Calculated properties

crystal	space group	theory	remark	net magnetization [Bohr magnetons per atom]	measured
MgIn$_{4}$Se$_{7}$	C2	HSEsol	-	0.00	-
BiTa3S6	P63/mcm	r2SCAN	-	0.00	-
CuZnSi	P6$_{3}$/mmc	r2SCAN	-	0.00	-
LaCu$_{3}$Au$_{2}$	P6/mmm	r2SCAN	-	0.00	-
Ca$_{5}$Hg$_{6}$O$_{11}$	Cmcm	r²SCAN0	-	0.00	-
CaAlON	P3m1	r2SCAN	-	0.00	-
CdSn$_{2}$I$_{6}$	R$\bar{3}$	r²SCAN+rVV10	-	0.00	-
Ce$_{3}$N$_{4}$	I$\bar{4}$3d	HSE06	-	0.00	-
BNH$_{2}$	Pmc2$_{1}$	r²SCAN+rVV10	-	0.00	-
CsGa$_{5}$Sb$_{6}$	Pnn2	r²SCAN+rVV10	-	0.00	-
Sr$_{2}$OCl$_{2}$	Ibam	r2SCAN	-	0.00	-
quartz-type BPO4	P3121	r²SCAN+rVV10	-	0.00	-
Cr$_{3}$Te$_{4}$	C2/m	r2SCAN	-	1.43	saturation moment per atom 0.986 μB (monoclinic)
Mg$_{3}$Se$_{4}$	P2$_{1}$2$_{1}$2	r²SCAN+rVV10	-	0.00	-
TiTaN$_{2}$	P6$_{3}$/mmc	r2SCAN	the magnetic order is undecided	0.11	-
Bi$_{4}$MoTeO$_{12}$	P2$_{1}$	r2SCAN	-	0.00	-
ThPtBi	F$\bar{4}$3m	r²SCAN+rVV10	-	0.00	-
Sn20Te9S30Cl20	P1	r²SCAN+rVV10	-	0.00	-
MnFe$_{3}$Si$_{4}$	R3	r2SCAN	-	0.65	-
KNb$_{2}$O$_{4}$F$_{2}$	P3$_{2}$21	r2SCAN	-	0.00	-
Si2O3	P-62c	r2SCAN	-	0.00	-
Sr$_{3}$SnS$_{4}$	R3m	r2SCAN	-	0.00	-
PdRe$_{2}$O$_{8}$	C222$_{1}$	vdW-DF3-opt2	-	0.00	-
MnVSiO4	Imma	r²SCAN+U	-	0.00	-
OsIr$_{3}$Al$_{4}$	R$\bar{3}$m	r2SCAN	-	0.00	-
Hf2Ru4CdTe	I41/amd	PBEsol	-	0.00	-
HfTi2TaN4	I4/mmm	r2SCAN	-	0.00	-
lead zirconate	R3m	HSE06	-	0.00	-
MgZr4N6	C2/c	r2SCAN	-	0.00	-
WFe$_{2}$B$_{2}$	P4/mbm	r2SCAN	-	0.00	-
Tl4OsO5	I4	rev-vdW-DF2	-	0.00	-
Cu$_{2}$In$_{2}$Te$_{3}$S	C2	r²SCAN+rVV10	-	0.00	-